Calculated properties

Ti2V2Ir(101) surface (space group I4/mmm, tetragonal), d_slab = 11.9 Å | r²SCAN | density of states within about 0.2 eV of the Fermi level 0.937 states/eV per atom
CoPt2Ni3(11-20) surface (space group P3m1, trigonal), d_slab = 3.9 Å | PBEsol | density of states within about 0.2 eV of the Fermi level 1.596 states/eV per atom | spin polarisation near the Fermi level -71.57 % | largest spin moment on one atom 2.031 μB
Ba2PdAu6Si (space group R-3m) | HSE06 | density of states within about 0.2 eV of the Fermi level 0.353 states/eV per atom
La2PdCuGe2(11-20) surface (space group P-6m2, hexagonal), d_slab = 6.4 Å | LDA | density of states within about 0.2 eV of the Fermi level 0.823 states/eV per atom
Zr2Al3(100) surface (space group Fdd2, orthorhombic), d_slab = 9.6 Å | r²SCAN | density of states within about 0.2 eV of the Fermi level 0.654 states/eV per atom
RuIrCu, (101) film, approximately 10 Å thick, with Ni on the outermost Cu sites | HSE06 | density of states within about 0.2 eV of the Fermi level 0.697 states/eV per atom
HfVSe3Te (space group Cm, monoclinic), sheet, 1L | PBEsol | density of states within about 0.2 eV of the Fermi level 0.531 states/eV per atom | spin polarisation near the Fermi level 74.99 % | largest spin moment on one atom 1.723 μB
Co5Pt4, (110) film, about 11 Å thick ({100} on the underlying cubic axes) | PBEsol | density of states within about 0.2 eV of the Fermi level 1.161 states/eV per atom | spin polarisation near the Fermi level -59.77 % | largest spin moment on one atom 1.942 μB
Sr2CaMg3(110) surface (space group P4/mmm, tetragonal), d_slab = 11.5 Å | r²SCAN | density of states within about 0.2 eV of the Fermi level 0.916 states/eV per atom
Y5PtZn4(101) surface (space group P4/mmm, tetragonal), d_slab = 6.9 Å | HSE06 | density of states within about 0.2 eV of the Fermi level 0.768 states/eV per atom
CaGa2Al(001) surface (space group Pnma, orthorhombic), d_slab = 16.7 Å | LDA | density of states within about 0.2 eV of the Fermi level 0.293 states/eV per atom
TaNiP(100) surface (space group Pnma, orthorhombic), d_slab = 9.1 Å | HISS | density of states within about 0.2 eV of the Fermi level 0.350 states/eV per atom
Hf2ZrC3(110) surface (space group I4/mmm, tetragonal), d_slab = 6.9 Å | LDA | density of states within about 0.2 eV of the Fermi level 0.184 states/eV per atom
ordered W0.5Mo0.5, (100) film, approximately 8 Å thick, with Ru on the outermost Mo sites | PBEsol | density of states within about 0.2 eV of the Fermi level 0.992 states/eV per atom
SrMg2Pt (space group Cmcm), (001) surface, 16.2 Å film | HSE06 | density of states within about 0.2 eV of the Fermi level 0.457 states/eV per atom
MgAgCuIn (space group F-43m), (110) surface, 4.6 Å film | TM (remark: doubtful) | density of states within about 0.2 eV of the Fermi level 0.377 states/eV per atom
SrMgIn3 (space group I-4m2, tetragonal) | HSE06 | density of states within about 0.2 eV of the Fermi level 0.224 states/eV per atom
Sc2MnRh3(100) surface (space group Cmmm, orthorhombic), d_slab = 6.5 Å | r2SCAN+rVV10 | density of states within about 0.2 eV of the Fermi level 0.497 states/eV per atom | spin polarisation near the Fermi level -10.50 % | largest spin moment on one atom 4.362 μB
RhCu2(0001) surface (space group P-3m1, trigonal), d_slab = 12.5 Å | PBEsol | density of states within about 0.2 eV of the Fermi level 0.887 states/eV per atom
Ti5In2Bi(100) surface (space group I4/mmm, tetragonal), d_slab = 8.4 Å | HISS | density of states within about 0.2 eV of the Fermi level 0.523 states/eV per atom
ZrTi6Ge4(0001) surface (space group R-3m, rhombohedral), d_slab = 14.0 Å | PBEsol | density of states within about 0.2 eV of the Fermi level 1.127 states/eV per atom
CoPd2Ni5 (space group Immm, orthorhombic) | r²SCAN | density of states within about 0.2 eV of the Fermi level 0.954 states/eV per atom | spin polarisation near the Fermi level -68.95 % | largest spin moment on one atom 2.055 μB
La3Ni4Ga2(010) surface (space group C2/m, monoclinic), d_slab = 6.3 Å | vdW-DF2 | density of states within about 0.2 eV of the Fermi level 0.874 states/eV per atom
MnPt2Al4(0001) surface (space group R-3m, rhombohedral), d_slab = 13.5 Å | PBEsol+SOC | density of states within about 0.2 eV of the Fermi level 0.599 states/eV per atom | largest spin moment on one atom 2.266 μB | largest orbital moment on one atom, in size 0.050 μB
VPt4 (space group I4/m) | r2SCAN+SOC | density of states within about 0.2 eV of the Fermi level 1.044 states/eV per atom
PdNiAuIn2(11-20) surface (space group P3m1, trigonal), d_slab = 4.3 Å | PBEsol (remark: doubtful) | density of states within about 0.2 eV of the Fermi level 0.615 states/eV per atom
Ti3Se4 (space group C2/m), (110) surface, 13.3 Å film | PBEsol | density of states within about 0.2 eV of the Fermi level 0.844 states/eV per atom
Ca2Ag3In2(100) surface (space group C2/m, monoclinic), d_slab = 5.1 Å | rMS-RPBEl (remark: doubtful) | density of states within about 0.2 eV of the Fermi level 0.491 states/eV per atom
Ni4Cu4Zn (space group I4/mmm, tetragonal) | LDA | density of states within about 0.2 eV of the Fermi level 0.836 states/eV per atom
Au5Zn2Ga2 (space group C2/m, monoclinic) | HSE06 | density of states within about 0.2 eV of the Fermi level 0.232 states/eV per atom
U2Ni2Sn (space group P4/mbm, tetragonal) | r²SCAN | density of states within about 0.2 eV of the Fermi level 1.095 states/eV per atom | spin polarisation near the Fermi level 54.09 % | largest spin moment on one atom 0.935 μB
IrPtGe4(110) surface (space group I41/amd, tetragonal), d_slab = 4.2 Å | r²SCAN | density of states within about 0.2 eV of the Fermi level 0.449 states/eV per atom